Simulation summary

According to PBE0-D3(BJ), the gas-phase reaction B(NMe2)2(OiPr) → B(NMe2)(OiPr) + NMe2 (remark: not checked against measurements) has a bond dissociation enthalpy at 298 K of 432.3 kJ/mol and a reaction entropy at 298 K and 1 bar of 215 J/(mol K).
At the ωB97M-V//PBE0-D3(BJ) level, the gas-phase reaction AlBr3 → AlBr2 + Br (remark: not checked against measurements) shows a bond dissociation enthalpy at 298 K of 403.1 kJ/mol, a Gibbs energy of reaction at 298 K and 1 bar of 361 kJ/mol, a Gibbs energy of reaction at 500 K and 1 bar of 332 kJ/mol and a Gibbs energy of reaction at 700 K and 1 bar of 302 kJ/mol.
At the PBE0-D3(BJ) level, the gas-phase reaction Ru(OAc)3 → Ru(OAc)2 + OAc (remark: not checked against measurements) shows a bond dissociation enthalpy at 298 K of 308.4 kJ/mol and a reaction entropy at 298 K and 1 bar of 199 J/(mol K).
At the PBE0-D3(BJ) level, the gas-phase reaction ZrCl4(C2H4) → ZrCl4 + C2H4 (remark: not checked against measurements) shows a bond dissociation enthalpy at 298 K of 20.8 kJ/mol and a reaction entropy at 298 K and 1 bar of 125 J/(mol K).